Calculated properties

formula  space group  case  functional  remark  result
monoclinic gallium oxide  -  Fe–Mg complex (Fe$_{\mathrm{Ga}}$–Mg$_{\mathrm{Ga}}$), charge -1, spin 5/2, on the Ga site with 6 O at a mean 2.00 Å and the Ga site with 6 O at a mean 2.00 Å, about C1 symmetry, nucleus: O with 3 Ga at 1.85 to 2.09 Å and 1 Fe at 2.07 Å, 2.07 Å from the atom with the most spin  r²SCAN on HSE06 geometries  -  e²qQ/h for ¹⁷O -2.74 MHz; Voronoi atomic spin population ρ 0.091 electrons
C-type yttrium oxide  -  Si at the Y position (Si$_{\mathrm{Y}}$), on the Y site with 6 O neighbours at a mean 2.28 Å, net spin 1 μB at charge 0 and 0 μB at charge -1, in a metastable form at charge -1  DD-r²SCAN  one charge is never the lowest (negative U); a lower electronic state was found; such values missed their lab check  Franck–Condon shift d$_{FC}$ in charge state 0, from the geometry of charge state -1 0.97 eV; dimensionless Huang–Rhys coupling constant S for the defect relaxing in charge state 0 from its charge -1 geometry 27; effective phonon energy at charge 0, 0/-1 configuration coordinate 30 meV; Franck–Condon shift d$_{FC}$ in charge state -1, from the geometry of charge state 0 0.80 eV; dimensionless Huang–Rhys coupling constant S for the defect relaxing in charge state -1 from its charge 0 geometry 21; effective phonon energy at charge -1, 0/-1 configuration coordinate 29 meV
A-type lanthanum oxide  -  Co at the La position (Co$_{\mathrm{La}}$), charge -2, spin 1, about C1 symmetry, nucleus: O with 1 Co at 1.91 Å and 3 La at 2.39 to 2.43 Å, 1.91 Å from the atom with the most spin, mean of 2 alike  PBEsol on HSE06 geometries  -  isotropic hyperfine parameter a for ¹⁷O -1.60 MHz; ¹⁷O dipolar hyperfine coupling T (A∥ = a$_{iso}$ + 2T) -3.08 MHz; e²qQ/h for ¹⁷O -2.33 MHz; Voronoi atomic spin population ρ 0.049 electrons
the reaction CH3OH* → CH3* + OH* on Rh(211) precovered with 1.7 hfac per nm²  -  1.78 nm² cell, hfac: hexafluoroacetylacetonate  rev-vdW-DF2  not checked against measurements; the layer has a lower arrangement that the search missed; the search may have missed a lower arrangement of the layer  reaction energy for separately adsorbed reactants and products -0.59 eV
orthorhombic perovskite lead zirconate  Pbam, no. 55  Cu in an interstitial position (Cu$_{\mathrm{i}}$), with the pure elements as reservoirs  rev-vdW-DF2 with HSE06 band edges  a lower state may be missing; not checked against measurements  formation energy ΔE$_{f}$ with the Fermi level at the center of the bandgap 1.38 eV; equilibrium charge state for a mid-gap Fermi level 1 e
diffusion of nitrogen along the Σ3 (112)[1$\bar{1}$0] symmetrical tilt grain boundary in body-centered cubic tungsten  -  -  r²SCAN  this method missed its lab check  Q ∥ [1$\bar{1}$0] (incl. any defect formation) 1.93 eV; Q ∥ [11$\bar{1}$] (incl. any defect formation) 2.11 eV; activation energy in the easiest direction minus the bulk value 1.11 eV; activation energy in the easiest direction minus the bulk value, plus the segregation energy -0.73 eV
H in-diffusion saddle point at the (10$\bar{1}$1)-oriented Ru surface  -  1.5 H atoms/nm², between its most stable site on the surface and that up to 2.15 Å deep  rev-vdW-DF2  -  max. host atom displacement 0.27 Å; strain energy in the host matrix 0.47 eV
zinc oxide  -  Cu–vacancy complex (Cu$_{\mathrm{Zn}}$–V$_{\mathrm{O}}$), charge 0, spin 1/2, about Cs symmetry, nucleus: O with 1 Cu at 1.95 Å and 3 Zn at 1.97 to 2.00 Å, 1.95 Å from the atom with the most spin, mean of 2 alike  PBEsol on HSE06 geometries  this charge is never the stable one; not a gapped ground state in this method  isotropic hyperfine parameter a for ¹⁷O -8.23 MHz; ¹⁷O dipolar hyperfine coupling T (A∥ = a$_{iso}$ + 2T) -8.10 MHz; e²qQ/h for ¹⁷O -1.03 MHz; Voronoi atomic spin population ρ 0.061 electrons
gaseous WCl5(py)  -  name: pentachloro(pyridine)tungsten  G0W0@ωB97X-D3(BJ)//ωB97X-D3(BJ)  not checked against measurements  binding energy of occupied level 1 counted down from the HOMO, degenerate levels counted once 8.1 eV; binding energy of occupied level 2 counted down from the HOMO, degenerate levels counted once 10.4 eV; binding energy of occupied level 3 counted down from the HOMO, degenerate levels counted once 10.6 eV; binding energy of occupied level 4 counted down from the HOMO, degenerate levels counted once 10.8 eV; binding energy of occupied level 5 counted down from the HOMO, degenerate levels counted once 11.0 eV; binding energy of occupied level 6 counted down from the HOMO, degenerate levels counted once 11.4 eV
amorphous In-Zn-O with In:Zn = 1:1  -  In atom (neighbours O at 2.13, 2.14, 2.15, 2.15, 2.27 and 2.51 Å; nearest metal In at 3.24 Å; 2.68 Å from the defect) at interstitial H (charge +1; as a hydroxyl; nearest metals In at 2.6 Å, In at 2.7 Å, In at 2.7 Å, In at 2.8 Å and In at 2.9 Å)  r²SCAN  such values missed their lab check, which had only other elements; a learned potential made the glass  quadrupole coupling constant C_Q of ¹¹⁵In 227 MHz; η$_{Q}$ 0.53
OCHC(C)CHO(ads) → CCCHO(ads) + HCO(ads) on Ir(100)  -  -  RPBE//rev-vdW-DF2  -  activation energy from the adsorbed reactant 1.27 eV
amorphous In-Zn-O with In:Zn = 1:5  -  Zn atom (neighbours O at 1.93, 1.94, 1.97 and 2.09 Å; nearest metal Zn at 2.97 Å; 2.36 Å from the defect) at interstitial H (charge +1; as a hydroxyl; nearest metals Zn at 2.4 Å, Zn at 2.6 Å, Zn at 2.6 Å, Zn at 2.8 Å and Zn at 2.9 Å)  LAK ΔSCF on r²SCAN geometries  not checked against measurements; a learned potential made the glass; includes a lasting rearrangement of the glass; without the cell's charged background, about 0.2 eV higher per unit of positive charge  Zn 2p core-level shift (CLS) from the mean Zn binding energy in the pristine film 0.06 eV
BiSbTe3  P2/m  interstitial Mo, an ordered alloy  r²SCAN+rVV10 with HSE06 band edges  an unsure finite-size correction; a lower state may be missing; spin-orbit coupling matters here, and is left out; less sure for a partly filled d or f shell; this method missed its lab check  E(+3/+1) - E$_{VBM}$ 0.43 eV; E$_{CBM}$ - E(+3/+1) 0.17 eV; E(+1/0) - E$_{VBM}$ 0.52 eV; E$_{CBM}$ - E(+1/0) 0.08 eV
cobalt disilicide  Fm$\bar{3}$m, no. 225  Ga hopping between interstitial positions  r²SCAN  -  Bader atomic charge of gallium in the transition-state configuration -0.22 e; transition-state gallium magnetic moment 0 Bohr magnetons; saddle-point relaxation volume 17.9 Å^3; minimum Ga-Si distance at the transition state 2.31 Å; minimum Ga-Co distance at the transition state 2.41 Å
*MoOCl$_{4}$ → *MoOCl$_{3}$ + *Cl on Mo(321) predosed with aluminum to 5.4 atoms nm⁻²  -  1.11 nm² cell  rev-vdW-DF2  -  breaking Mo-Cl bond distance at the TS 3.02 Å; rigid-slab imaginary frequency at the first-order saddle point, given as a positive number 64 cm^-1; net charge on the adsorbate at the saddle point (Bader partitioning) -2.92 e; ZPE correction to the forward barrier -0.01 eV
aniline adsorbed on TiN(111), with a full layer of F in the places of the next N  -  coverage 1.08 per nm², intact  r²SCAN+rVV10  an idealized termination  shortest nonbonded distance from C of the adsorbed species to Ti of the substrate surface 3.96 Å
ordered Hf$_{0.5}$Zr$_{0.5}$O$_{2}$  Pc, no. 7  Sr–Ti complex (Sr$_{\mathrm{Hf}}$–Ti$_{\mathrm{Hf}}$), polar orthorhombic phase, Hf and Zr in alternate (001) planes, charge -2  r²SCAN  -  net atomic charge from Bader analysis for one O atom 4.2 Å from the center of the defect -1.33 e
diffusion of the pair of substitutional Al and a vacancy on Si sites along the (011) twin boundary in C54 TiSi2  -  with a the shortest axis and c the longest  r²SCAN  not checked against measurements  activation energy for migration along [100] 1.11 eV; activation energy for migration along [01$\bar{1}$] 0.97 eV; migration barrier along the easiest direction, referenced to bulk 0.21 eV; migration barrier in the easiest direction minus the bulk's, plus the segregation energy -0.23 eV
aqueous cleavage of the Si-N bond of SiCl(OH)2-NHSiH3 (a cluster model of nitride with leftover Cl) by H2PO4⁻  -  3 further explicit waters, etchant at 1 mol/L, associative path  ωB97M-V/SMD//B3LYP-D4  this method missed its lab check  relative free energy of the product complex (PC) at 25 °C, with the sum of the isolated reactants set to zero -21.9 kJ mol⁻¹
amorphous Ga-Zn-O with Ga:Zn = 5:1  -  O atom (neighbours Ga at 1.79 Å (which has 4 O), Ga at 1.91 Å (5 O), Ga at 2.01 Å (4 O); 2.52 Å from the defect) at interstitial H (charge -1; as H on metal; nearest metals Ga at 1.6 Å, Ga at 2.3 Å, Ga at 2.6 Å, Ga at 3.0 Å and Ga at 3.2 Å)  HSE06 on r²SCAN geometries  such values missed their lab check; a learned potential made the glass; usually not the lowest form at this charge  oxygen-17 quadrupolar coupling C_Q 5.60 MHz; η$_{Q}$ 0.69
monoclinic (P21/c) Hf0.5Zr0.5O2 with Sc on 12.5% of the cation sites and compensating vacancies on 3.12% of the O sites  -  clamped to the polar phase's (001) plane at +2% biaxial strain, in its own lowest orientation, one quasi-random Hf14Zr14Sc4O62 cell  HSE06 on r²SCAN+rVV10 geometries  not checked against measurements  ΔE$_{HOMO}$ relative to the polar Pca2_1 film, aligned at the anions 0.14 eV; conduction band edge relative to that of the polar Pca21 film, with levels aligned at the anions -0.06 eV
amorphous In-Zn-O with In:Zn = 5:1  -  In atom (neighbours O at 2.06, 2.14, 2.18 and 2.24 Å; nearest metal In at 3.29 Å; 1.95 Å from the defect) with the most spin in its sphere at an O vacancy with one H 2.5 Å away (charge 0; as H on metal; the missing O was bonded to 3 In and 1 Zn; the metals nearest to the vacant site are In at 2.0 Å, In at 2.4 Å, In at 2.5 Å, In at 2.5 Å and Zn at 3.7 Å)  HSE06 on r²SCAN geometries  not checked against measurements; a learned potential made the glass; it may ionize in a larger cell; this method's Ga and In couplings were 30 to 70% too small in two measured radicals; the isotropic part lacks core polarization; this form is never the stable one in HSE06  isotropic ¹¹⁵In HFCC 3600 MHz; smallest-magnitude eigenvalue of the In-115 hyperfine matrix 3509 MHz; ¹¹⁵In hyperfine coupling tensor principal component (intermediate in magnitude) 3513 MHz; principal value of A(¹¹⁵In) with the largest magnitude 3779 MHz
beta-silicon nitride  -  Si–Ti complex (Si$_{\mathrm{N}}$–Ti$_{\mathrm{Si}}$), charge 0, spin 1/2, on the N site with 3 Si at a mean 1.73 Å, about Cs symmetry, nucleus: Si with 4 N at 1.71 to 1.75 Å, 3.48 Å from the atom with the most spin, mean of 2 alike  HSE06  the isotropic part lacks core polarization  Si-29 contact hyperfine constant -12.6 MHz; anisotropic HF interaction constant b for ²⁹Si (defined by A∥ = a + 2b) -0.86 MHz
aluminum arsenide  -  Cr at the Al position (Cr$_{\mathrm{Al}}$), net spin 2 μB at charge +1 and 3 μB at charge 0  r²SCAN  may be a broken-symmetry spin state; such values missed their lab check  Franck–Condon shift d$_{FC}$ in charge state +1, from the geometry of charge state 0 0.18 eV; dimensionless Huang–Rhys coupling constant S for the defect relaxing in charge state +1 from its charge 0 geometry 11; effective phonon energy at charge +1, +1/0 configuration coordinate 15 meV; Franck–Condon shift d$_{FC}$ in charge state 0, from the geometry of charge state +1 0.19 eV; dimensionless Huang–Rhys coupling constant S for the defect relaxing in charge state 0 from its charge +1 geometry 11; effective phonon energy at charge 0, +1/0 configuration coordinate 16 meV